Computed values

DD-PBE0 on HSE06 geometries predicts that antisite N on the Al sublattice (N_Al) in wurtzite aluminum nitride (charge -2, spin 1, about Cs symmetry, nucleus: Al with 4 N at 1.88 to 1.89 Å, 4.47 Å from the atom with the most spin, mean of 2 alike) (remark: the isotropic part lacks core polarization) has a ²⁷Al Fermi contact coupling A_iso of 2.50 MHz and a ²⁷Al anisotropic hyperfine constant b (A∥ = a + 2b) of 0.38 MHz.

hybrid DFT (HSE06) gives an Al vacancy (V_Al) in theta-alumina (C2/m) (charge -2, spin 1/2, on the Al site with 4 O at a mean 1.77 Å, about Cs symmetry, nucleus: Al with 4 O at 1.75 to 1.80 Å, 3.13 Å from the atom with the most spin, mean of 2 alike) (remark: the isotropic part lacks core polarization) a ²⁷Al Fermi contact coupling A_iso of -1.12 MHz and a ²⁷Al anisotropic hyperfine constant b (A∥ = a + 2b) of 0.57 MHz.